First-principles data

We ran PBEsol on δ-Al3Ni2 and found that its DOS within ~0.2 eV of EF is 0.266 states/eV per atom, its directionally averaged bare plasma frequency is 5.435 eV, its ωp (basal plane) is 5.814 eV, its Drude ħω_p (c-axis component) is 4.584 eV, its ρ × λ (directional average) is 13.15 10⁻¹⁶ Ω m² and its bulk resistivity × MFP, basal plane is 11.53 10⁻¹⁶ Ω m².
When N5Ti4Zr [R-3m] is calculated with BLYP, the DOS within ~0.2 eV of EF is 0.432 states/eV per atom.
When GeSi2Ti2Zr [Cmmm] is calculated with rev-vdW-DF2, the DOS within ~0.2 eV of EF is 0.565 states/eV per atom.
We ran r²SCAN on B2 PtAl [Pm-3m] (-0.75% biaxial strain in the (001) plane) and found that its DOS within ~0.2 eV of EF is 0.318 states/eV per atom, its strain energy per atom is 0.721 meV atom⁻¹ and its mean biaxial stress (tension positive) is -0.494 GPa.